Simulation summary

## amorphous In-Zn mixed oxide with a molar In-to-Zn ratio of 2:1, Zn atom (with a share of the trapped electrons; neighbours O at 1.98, 2.00 and 2.09 Å; nearest metal In at 2.58 Å; 1.82 Å from the defect) at an O vacancy (charge 0; the missing O was bonded to 3 In and 1 Zn; nearest metals In at 1.7 Å, Zn at 1.8 Å, In at 2.2 Å, In at 3.0 Å and In at 3.3 Å)
r2SCAN ΔSCF results
remark: not checked against measurements; a learned potential made the glass; it may ionize in a larger cell
Zn 2p core-level shift (CLS) from the mean Zn binding energy in the pristine film: -0.05 eV

## amorphous In-Zn mixed oxide with a molar In-to-Zn ratio of 1:3, Zn atom (neighbours O at 1.95, 1.99, 2.03 and 2.11 Å; nearest metal Zn at 2.89 Å; 2.04 Å from the defect) at an O vacancy (charge +2; the missing O was bonded to 1 In and 4 Zn; nearest metals Zn at 2.0 Å, Zn at 2.0 Å, In at 2.3 Å, Zn at 2.8 Å and Zn at 2.9 Å)
HSE06 ΔSCF on r2SCAN geometries results
remark: not checked against measurements; a learned potential made the glass; without the cell's charged background, about 0.2 eV higher per unit of positive charge
Zn 2p core-level shift (CLS) from the mean Zn binding energy in the pristine film: 0.57 eV